Crystal & Symmetry & Functional & Remark & Result & measured \\
\hline
CsMn4O8 & C2/m & r2SCAN+U & the magnetic order is undecided & magnetic moment per atom 0.38 Bohr magnetons per atom & - \\
Fe2Co4ZnAs & P4/mmm & DFT-r2SCAN & - & heat of formation -0.12 eV per atom & - \\
ThI2Br2 & I4_1md & DFT-HSE06 & - & calculated bandgap energy 3.44 eV & - \\
TiRh2Pd2 & Cmmm & DFT-r2SCAN & - & shear modulus of elasticity 103 GPa; E 267 GPa & - \\
Cs2AgCuF6 & P4_2/mnm & DFT-r2SCAN & - & density 5.51 g/cc; cohesion energy 3.57 eV per atom & - \\
pyrite-type rhodium ditelluride & - & DFT-PBEsol & - & density 8.95 g/cc; N(E_F) 0.67 per eV per atom & density 8.89 g/cm³ (pyrite, polycrystal, X-ray density from lattice parameter) \\
Mn3Pd2F10 & P-421m & r2SCAN+U fit to orders & - & magnon bandwidth W from a fit to the energies of magnetic configurations 89 meV; Weiss temperature θ from a fit to spin-configuration energies -198 K; spin-wave speed c from a spin model fitted to the energies of magnetic orderings 5.9 km s⁻¹; mean-field Néel temperature T_N from energy mapping 311 K & - \\
MnFeGa6N8 & P3m1 & DFT-r2SCAN & - & heat of formation -0.47 eV per atom & - \\